First-principles data

At the DFT-LDA level, EuPd2Si2 [I4/mmm, tetragonal] shows a spin moment of europium of 6.58 μ_B.
At the rev-vdW-DF2 level, Eu3In2P4 [Pnnm, orthorhombic] shows a spin moment of europium of 6.72 μ_B.
At the GGA-PBE level, KEuGeS4 [P21, monoclinic] shows a spin moment of europium of 6.37 μ_B.
At the AM05 level, EuCd2P2 [P-3m1] shows a spin moment of europium of 6.72 μ_B.
At the r²SCAN+rVV10 level, Eu3Fe5O12 [Ia-3d] shows a spin moment of europium of 6.01 μ_B and a spin moment of iron of 3.78 μ_B.
According to r²SCANh, EuMg2Sb2 [P-3m1, trigonal] has a spin moment of europium of 6.96 μ_B.
According to r²SCAN, tetragonal EuVO4 [I41/amd, tetragonal] has a spin moment of europium of 5.95 μ_B.
At the HSEsol level, EuCdGeS4 [Ama2] shows a spin moment of europium of 6.90 μ_B.
At the BEEF-vdW level, EuMnO3 [Pnma, orthorhombic] shows a spin moment of europium of 6.36 μ_B and a spin moment of manganese of 2.89 μ_B.
According to GGA-PBE, cubic EuTiO3 has a spin moment of europium of 6.61 μ_B.
According to GGA-PBE, EuO [Fm-3m] has a spin moment of europium of 6.57 μ_B. Experiment gives it an ordered moment of 6.9 μB (rock salt, for Eu).
According to r²SCAN, EuZn2P2 [P-3m1] has a spin moment of europium of 6.79 μ_B.
At the HSE06+D3 level, KEuPSe4 [P21/m, monoclinic] shows a spin moment of europium of 6.91 μ_B.
At the HSEsol level, orthorhombic EuF3 shows a spin moment of europium of 5.88 μ_B.
According to PBE0, EuBiW2O9 [Pnma] has a spin moment of europium of 5.89 μ_B.
According to AM05, EuB6 [Pm-3m, cubic] has a spin moment of europium of 6.62 μ_B.
At the BEEF-vdW level, EuF2 [Fm-3m] shows a spin moment of europium of 6.81 μ_B.
At the r²SCAN level, rock-salt EuTe shows a spin moment of europium of 6.86 μ_B. In the lab, it shows an ordered moment of 6.94 μB (NaCl type, for Eu, extrapolated to 0 K).
According to r²SCAN0, EuIr2Si2 [I4/mmm, tetragonal] has a spin moment of europium of 6.88 μ_B.
At the r²SCAN level, rock-salt EuS [Fm-3m] shows a spin moment of europium of 6.73 μ_B.
According to HSE06+D3, KEuSiS4 [P21, monoclinic] has a spin moment of europium of 6.12 μ_B.
According to rVV10, Eu [Im-3m, cubic] has a spin moment of europium of 6.97 μ_B. Experiment gives Eu (phase not stated) an ordered moment of 5.9 μB (for Eu, 4.2 K, neutron diffraction).
According to vdW-DF3-opt2, Eu2ZnGe2OS6 [P-421m, tetragonal] has a spin moment of europium of 6.68 μ_B.
According to DFT-LDA, EuZnGeS4 [Fddd, orthorhombic] has a spin moment of europium of 6.65 μ_B.